Computed values

## Na2PdH4 [I4/mmm], (101) surface, 12.3 Å film
mTASK results
electron affinity (EA): 0.51 eV

## perovskite YGaO₃ [Pnma, #62], (100) surface, 5.5 Å thick layer
HSE06 results
electron affinity (EA): 2.51 eV

## barium hexafluoronickelate(IV) [R-3m, #166], (11-20) surface, 11.0 Å thick layer
HSE06 results
electron affinity (EA): 6.59 eV

## bismuth niobate [Cmc2₁, #36], (110) surface, 11.3 Å thick layer
HLE17 results
electron affinity (EA): 5.10 eV